Calculated properties

Q: What does DFT-r2SCAN give for an In atom (bonded to 6 O; 3.21 Å from the defect) at interstitial H (charge -1; as a hydroxyl; nearest metals Zn at 2.3 Å, In at 2.4 Å, In at 2.5 Å, In at 3.0 Å and In at 3.2 Å) in amorphous In-Ga-Zn oxide (In:Ga:Zn = 3:1:1) (remark: not checked against measurements; a learned potential made the glass; it may ionize in a larger cell; metals trap two of the electrons, and in HSE06 such forms are almost never as stable as charge +1; without the cell's charged background, about 0.2 eV higher per unit of positive charge; with the core hole its sign may differ)?
A: The initial-state indium 1s core-electron binding energy minus its mean value in the film without defects is 0.07 eV and the In 1s binding energy shift without final-state effects, relative to the same atom in the absence of the defect is 0.25 eV.

Task: estimate the DFT-r2SCAN result for an In atom (bonded to 5 O and 1 H; to 6 O without the defect; 1.85 Å from the defect) at an O vacancy with one H 2.3 Å away (charge -1; as H on metal; the missing O was bonded to 1 In, 2 Ga and 1 Zn; the metals nearest to the vacant site are Ga at 1.6 Å, In at 1.7 Å, Ga at 2.5 Å, Zn at 2.6 Å and In at 3.7 Å) in amorphous In-Ga-Zn-O (In:Ga:Zn = 1:2:1) (remark: not checked against measurements; a learned potential made the glass; metals trap two of the electrons, and in HSE06 such forms are almost never as stable as charge +1; without the cell's charged background, about 0.2 eV higher per unit of positive charge; with the core hole its sign may differ).
Answer: initial-state indium 1s core-electron binding energy minus its mean value in the film without defects -0.05 eV and In 1s binding energy shift without final-state effects, relative to the same atom in the absence of the defect -0.33 eV

Q: What does DFT-r2SCAN give for an In atom (bonded to 5 O; to 6 O without the defect; 2.99 Å from the defect) at interstitial H (charge -1; as H on metal; nearest metals Ga at 1.6 Å, In at 2.5 Å, In at 2.8 Å, In at 3.0 Å and Ga at 3.2 Å) in In-Ga-O in the amorphous phase (In:Ga at. ratio 2:1) (remark: not checked against measurements; a learned potential made the glass; usually not the lowest form at this charge; without the cell's charged background, about 0.2 eV higher per unit of positive charge; with the core hole its sign may differ)?
A: The initial-state indium 1s core-electron binding energy minus its mean value in the film without defects is -0.10 eV and the In 1s binding energy shift without final-state effects, relative to the same atom in the absence of the defect is 0.07 eV.

Task: estimate the DFT-r2SCAN result for an In atom (bonded to 5 O; to 6 O without the defect; 2.05 Å from the defect) at an O vacancy (charge +2; the missing O was bonded to 1 In and 2 Ga; nearest metals In at 2.1 Å, Ga at 2.2 Å, Ga at 2.4 Å, Ga at 3.0 Å and Ga at 3.7 Å) in amorphous In-Ga oxide (In:Ga = 1:2) (remark: not checked against measurements; a learned potential made the glass; includes a lasting rearrangement of the glass; without the cell's charged background, about 0.2 eV higher per unit of positive charge; with the core hole its sign may differ).
Answer: initial-state indium 1s core-electron binding energy minus its mean value in the film without defects 0.08 eV and In 1s binding energy shift without final-state effects, relative to the same atom in the absence of the defect 0.35 eV

Task: estimate the DFT-r2SCAN result for an In atom (bonded to 6 O; 3.15 Å from the defect) at interstitial H (charge -1; as a hydroxyl; nearest metals In at 2.6 Å, In at 2.6 Å, In at 2.7 Å, In at 2.7 Å and In at 3.1 Å) in In-Ga-O in the amorphous phase (In:Ga at. ratio 3:1) (remark: not checked against measurements; a learned potential made the glass; metals trap two of the electrons, and in HSE06 such forms are almost never as stable as charge +1; includes a lasting rearrangement of the glass; without the cell's charged background, about 0.2 eV higher per unit of positive charge; with the core hole its sign may differ).
Answer: initial-state indium 1s core-electron binding energy minus its mean value in the film without defects 0.02 eV and In 1s binding energy shift without final-state effects, relative to the same atom in the absence of the defect 0.04 eV

Q: What does DFT-r2SCAN give for an In atom (bonded to 5 O; to 6 O without the defect; 3.34 Å from the defect) at an O vacancy (charge +2; the missing O was bonded to 3 In and 1 Ga; nearest metals In at 2.2 Å, In at 2.3 Å, In at 2.5 Å, Ga at 2.6 Å and Ga at 3.1 Å) in amorphous In-Ga-Zn oxide (In:Ga:Zn = 2:1:3) (remark: not checked against measurements; a learned potential made the glass; without the cell's charged background, about 0.2 eV higher per unit of positive charge; with the core hole its sign may differ)?
A: The initial-state indium 1s core-electron binding energy minus its mean value in the film without defects is -0.17 eV and the In 1s binding energy shift without final-state effects, relative to the same atom in the absence of the defect is 0.00 eV.

Task: estimate the DFT-r2SCAN result for an In atom (bonded to 6 O; 3.78 Å from the defect) at two interstitial H from a split H2 (charge 0; as one H on metal and a hydroxyl; the metals nearest to either H are Zn at 1.6 Å, Zn at 1.9 Å, Ga at 2.3 Å, Zn at 2.5 Å and In at 2.7 Å) in amorphous In-Ga-Zn oxide (In:Ga:Zn = 3:1:2) (remark: not checked against measurements; a learned potential made the glass; includes a lasting rearrangement of the glass; with the core hole its sign may differ).
Answer: initial-state indium 1s core-electron binding energy minus its mean value in the film without defects -0.25 eV and In 1s binding energy shift without final-state effects, relative to the same atom in the absence of the defect -0.32 eV

Q: What does DFT-r2SCAN give for an In atom (bonded to 5 O and 1 H; to 6 O without the defect; 2.13 Å from the defect) at an O vacancy holding one H (charge -1; as H on metal; the missing O was bonded to 2 In, 1 Ga and 1 Zn; nearest metals In at 2.1 Å, Zn at 2.1 Å, Ga at 2.3 Å, In at 2.9 Å and Ga at 3.4 Å) in amorphous In-Ga-Zn-O (In:Ga:Zn = 2:3:1) (remark: not checked against measurements; a learned potential made the glass; it may ionize in a larger cell; metals trap two of the electrons, and in HSE06 such forms are almost never as stable as charge +1; without the cell's charged background, about 0.2 eV higher per unit of positive charge; with the core hole its sign may differ)?
A: The initial-state indium 1s core-electron binding energy minus its mean value in the film without defects is 0.15 eV and the In 1s binding energy shift without final-state effects, relative to the same atom in the absence of the defect is 0.02 eV.

Q: What does DFT-r2SCAN give for an In atom (bonded to 4 O; to 5 O without the defect; 3.67 Å from the defect) at an O vacancy holding one H (charge -1; as H on metal; the missing O was bonded to 1 In and 2 Ga; nearest metals In at 1.8 Å, Ga at 1.8 Å, Ga at 2.4 Å, Ga at 3.2 Å and Ga at 3.3 Å) in amorphous In-Ga-Zn-O (In:Ga:Zn = 1:4:1) (remark: not checked against measurements; a learned potential made the glass; metals trap two of the electrons, and in HSE06 such forms are almost never as stable as charge +1; without the cell's charged background, about 0.2 eV higher per unit of positive charge; with the core hole its sign may differ)?
A: The initial-state indium 1s core-electron binding energy minus its mean value in the film without defects is 0.42 eV and the In 1s binding energy shift without final-state effects, relative to the same atom in the absence of the defect is -0.01 eV.

Task: estimate the DFT-r2SCAN result for an In atom (bonded to 6 O; 2.83 Å from the defect) at an O vacancy holding two H (charge +2; as one H on metal and a hydroxyl; the missing O was bonded to 2 Ga and 1 Zn; nearest metals Ga at 1.8 Å, Zn at 1.9 Å, Ga at 2.8 Å, Ga at 3.2 Å and In at 3.5 Å) in amorphous In-Ga-Zn oxide (In:Ga:Zn = 10:1:1) (remark: not checked against measurements; a learned potential made the glass; without the cell's charged background, about 0.2 eV higher per unit of positive charge; with the core hole its sign may differ).
Answer: initial-state indium 1s core-electron binding energy minus its mean value in the film without defects -0.47 eV and In 1s binding energy shift without final-state effects, relative to the same atom in the absence of the defect 0.40 eV

Q: What does DFT-r2SCAN give for an In atom (bonded to 5 O; to 6 O without the defect; 2.53 Å from the defect) at an O vacancy holding one H (charge -1; as H on metal; the missing O was bonded to 3 In and 1 Zn; nearest metals In at 1.7 Å, Zn at 1.7 Å, In at 2.1 Å, In at 2.5 Å and Ga at 3.6 Å) in amorphous-phase InGaZnO4 (remark: not checked against measurements; a learned potential made the glass; it may ionize in a larger cell; metals trap two of the electrons, and in HSE06 such forms are almost never as stable as charge +1; without the cell's charged background, about 0.2 eV higher per unit of positive charge; with the core hole its sign may differ)?
A: The initial-state indium 1s core-electron binding energy minus its mean value in the film without defects is 0.10 eV and the In 1s binding energy shift without final-state effects, relative to the same atom in the absence of the defect is 0.23 eV.

Q: What does DFT-r2SCAN give for an In atom (bonded to 6 O; 2.97 Å from the defect) at an O vacancy (charge +2; the missing O was bonded to 3 In; nearest metals In at 2.2 Å, In at 2.4 Å, In at 2.6 Å, In at 3.0 Å and In at 3.4 Å) in amorphous-phase In2O3 (remark: not checked against measurements; a learned potential made the glass; without the cell's charged background, about 0.2 eV higher per unit of positive charge; with the core hole its sign may differ)?
A: The initial-state indium 1s core-electron binding energy minus its mean value in the film without defects is -0.26 eV and the In 1s binding energy shift without final-state effects, relative to the same atom in the absence of the defect is -0.09 eV.

Task: estimate the DFT-r2SCAN result for an In atom (bonded to 5 O; 3.00 Å from the defect) at interstitial H (charge -1; as a hydroxyl; nearest metals Zn at 2.4 Å, In at 2.8 Å, In at 2.9 Å, In at 3.0 Å and In at 3.1 Å) in amorphous In-Zn oxide (In:Zn = 2:1) (remark: not checked against measurements; a learned potential made the glass; metals trap two of the electrons, and in HSE06 such forms are almost never as stable as charge +1; without the cell's charged background, about 0.2 eV higher per unit of positive charge; with the core hole its sign may differ).
Answer: initial-state indium 1s core-electron binding energy minus its mean value in the film without defects 0.03 eV and In 1s binding energy shift without final-state effects, relative to the same atom in the absence of the defect 0.33 eV

Q: What does DFT-r2SCAN give for an In atom (bonded to 6 O; 3.86 Å from the defect) at an O vacancy (charge +2; the missing O was bonded to 3 In; nearest metals In at 2.2 Å, In at 2.4 Å, In at 2.7 Å, Zn at 2.9 Å and In at 3.4 Å) in In-Zn-O in the amorphous phase (In:Zn at. ratio 5:1) (remark: not checked against measurements; a learned potential made the glass; without the cell's charged background, about 0.2 eV higher per unit of positive charge; with the core hole its sign may differ)?
A: The initial-state indium 1s core-electron binding energy minus its mean value in the film without defects is -0.02 eV and the In 1s binding energy shift without final-state effects, relative to the same atom in the absence of the defect is 0.36 eV.

Q: What does DFT-r2SCAN give for an In atom (bonded to 5 O; 3.12 Å from the defect) at interstitial H (charge -1; as a hydroxyl; nearest metals Zn at 2.5 Å, Zn at 2.5 Å, In at 2.7 Å, In at 2.9 Å and Zn at 3.0 Å) in In-Zn-O in the amorphous phase (In:Zn at. ratio 1:2) (remark: not checked against measurements; a learned potential made the glass; it may ionize in a larger cell; metals trap two of the electrons, and in HSE06 such forms are almost never as stable as charge +1; includes a lasting rearrangement of the glass; without the cell's charged background, about 0.2 eV higher per unit of positive charge; with the core hole its sign may differ)?
A: The initial-state indium 1s core-electron binding energy minus its mean value in the film without defects is -0.10 eV and the In 1s binding energy shift without final-state effects, relative to the same atom in the absence of the defect is -0.12 eV.

Task: estimate the DFT-r2SCAN result for an In atom (bonded to 6 O; 3.85 Å from the defect) (the higher in shift of 2 such) at an O vacancy holding two H (charge 0; as two H on metals; the missing O was bonded to 3 In; nearest metals In at 1.9 Å, In at 2.1 Å, In at 2.3 Å, In at 3.1 Å and Ga at 3.4 Å) in amorphous In-Ga-Zn-O (In:Ga:Zn = 2:1:1) (remark: not checked against measurements; a learned potential made the glass; with the core hole its sign may differ).
Answer: initial-state indium 1s core-electron binding energy minus its mean value in the film without defects -0.08 eV and In 1s binding energy shift without final-state effects, relative to the same atom in the absence of the defect -0.08 eV

Q: What does DFT-r2SCAN give for an In atom (bonded to 5 O; 3.66 Å from the defect) at an O vacancy (charge +2; the missing O was bonded to 2 In and 1 Zn; nearest metals In at 2.3 Å, Zn at 2.6 Å, Zn at 2.8 Å, In at 2.9 Å and Zn at 3.2 Å) in amorphous In-Ga-Zn oxide (In:Ga:Zn = 2:1:2) (remark: not checked against measurements; a learned potential made the glass; without the cell's charged background, about 0.2 eV higher per unit of positive charge; with the core hole its sign may differ)?
A: The initial-state indium 1s core-electron binding energy minus its mean value in the film without defects is 0.51 eV and the In 1s binding energy shift without final-state effects, relative to the same atom in the absence of the defect is 0.35 eV.

Q: What does DFT-r2SCAN give for an In atom (bonded to 5 O; 3.65 Å from the defect) at interstitial H (charge -1; as a hydroxyl; nearest metals In at 2.7 Å, Zn at 2.7 Å, Ga at 2.8 Å, Zn at 2.8 Å and Zn at 3.3 Å) in amorphous In-Ga-Zn-O (In:Ga:Zn = 5:1:6) (remark: not checked against measurements; a learned potential made the glass; it may ionize in a larger cell; metals trap two of the electrons, and in HSE06 such forms are almost never as stable as charge +1; without the cell's charged background, about 0.2 eV higher per unit of positive charge; with the core hole its sign may differ)?
A: The initial-state indium 1s core-electron binding energy minus its mean value in the film without defects is -0.16 eV and the In 1s binding energy shift without final-state effects, relative to the same atom in the absence of the defect is 0.15 eV.

Task: estimate the DFT-r2SCAN result for an In atom (bonded to 5 O; 3.47 Å from the defect) at interstitial H (charge +1; as a hydroxyl; nearest metals Ga at 2.2 Å, Ga at 2.4 Å, Zn at 2.5 Å, In at 3.0 Å and In at 3.0 Å) in amorphous In-Ga-Zn-O (In:Ga:Zn = 3:2:1) (remark: not checked against measurements; a learned potential made the glass; without the cell's charged background, about 0.2 eV higher per unit of positive charge; with the core hole its sign may differ).
Answer: initial-state indium 1s core-electron binding energy minus its mean value in the film without defects 0.32 eV and In 1s binding energy shift without final-state effects, relative to the same atom in the absence of the defect 0.05 eV

Q: What does DFT-r2SCAN give for an In atom (bonded to 6 O; 2.77 Å from the defect) at interstitial H (charge +1; as a hydroxyl; nearest metals Ga at 2.4 Å, Ga at 2.5 Å, Ga at 2.6 Å, In at 2.8 Å and Ga at 2.8 Å) in In-Ga-O in the amorphous phase (In:Ga at. ratio 1:5) (remark: not checked against measurements; a learned potential made the glass; without the cell's charged background, about 0.2 eV higher per unit of positive charge; with the core hole its sign may differ)?
A: The initial-state indium 1s core-electron binding energy minus its mean value in the film without defects is -0.03 eV and the In 1s binding energy shift without final-state effects, relative to the same atom in the absence of the defect is 0.17 eV.

Q: What does DFT-r2SCAN give for an In atom (bonded to 5 O; 3.42 Å from the defect) at interstitial H (charge +1; as a hydroxyl; nearest metals Ga at 2.3 Å, Ga at 2.6 Å, In at 2.7 Å, Zn at 3.2 Å and In at 3.2 Å) in amorphous In-Ga-Zn oxide (In:Ga:Zn = 4:1:1) (remark: not checked against measurements; a learned potential made the glass; without the cell's charged background, about 0.2 eV higher per unit of positive charge; with the core hole its sign may differ)?
A: The initial-state indium 1s core-electron binding energy minus its mean value in the film without defects is 0.23 eV and the In 1s binding energy shift without final-state effects, relative to the same atom in the absence of the defect is -0.02 eV.

Q: What does DFT-r2SCAN give for an In atom (with a share of the trapped electrons; neighbours O at 2.18, 2.19, 2.22, 2.31 and 2.49 Å; nearest metal Ga at 2.79 Å; 4.82 Å from the defect) at an O vacancy holding one H (charge -1; as H on metal; the missing O was bonded to 1 In and 2 Ga; nearest metals Ga at 1.7 Å, In at 2.0 Å, Ga at 3.0 Å, Ga at 3.5 Å and Ga at 3.5 Å) in In-Ga-O in the amorphous phase (In:Ga at. ratio 1:1) (remark: not checked against measurements; a learned potential made the glass; it may ionize in a larger cell; metals trap two of the electrons, and in HSE06 such forms are almost never as stable as charge +1; includes a lasting rearrangement of the glass; without the cell's charged background, about 0.2 eV higher per unit of positive charge; with the core hole its sign may differ)?
A: The initial-state indium 1s core-electron binding energy minus its mean value in the film without defects is 0.02 eV and the In 1s binding energy shift without final-state effects, relative to the same atom in the absence of the defect is 0.07 eV.